formula; symmetry; case; theory; result
ordered Ga1.5Al0.5O3; Cm, monoclinic; ε_[010] = -1.2%, uniaxial; GFN1-xTB (tight binding); mean atomic volume 11.1 Å³ per atom
Hf4CN3; C2/m, monoclinic; C2/m chemical order, 42% hetero-pairs; GGA-PBEsol; "DOS near E_F (about ±0.4 eV) 0.250 states/eV per atom; total energy with respect to the C2/m configuration with 46% unlike-atom pairs 4.784 meV/atom"
ordered Mg1.5Cd1.5Sb2; P-42m, tetragonal; at p = 1.5 GPa; r²SCAN; calculated energy band gap 0.00 eV
NbP; I41md; +0.75% biaxial strain in the (110) plane; PET-MAD-S 1.6 (machine-learned potential); "total energy per atom referenced to zero strain 1.993 meV/atom; avg. in-plane stress (+ = tension) 2.700 GPa"
Ta2NbWRu4; P4mm, tetragonal; at p = 2 GPa; r²SCAN; volume change -0.766 %
ordered In1.5Al1.5N2As; P3m1, trigonal; +0.75% biaxial strain parallel to (0001); LAK; DOS near E_F (about ±0.4 eV) 0.043 states/eV per atom
BaPbTi2O6; Amm2; -0.8% uniaxial strain along [001]; GGA-PBEsol; effective mass of electrons 0.73 m₀
In2Sn2O7; C2/m, monoclinic; at p = 6 GPa; GGA-PBEsol; "length of lattice vector a 6.731 angstrom; lattice parameter b 8.653 angstrom; cell parameter along the c axis 5.277 angstrom; density ρ 6.310 g/cm3; mean nearest-neighbour (NN) spacing 1.976 angstrom; ⟨d⟩ from the Sn site to its 4 NNs 1.956 angstrom"